Computed values

crystal	symmetry	method	remark	formation energy [eV atom⁻¹]
YFeOSe2	C2/m, no. 12	HSE06 hybrid DFT	doubtful: the cell isn't fully relaxed	-1.78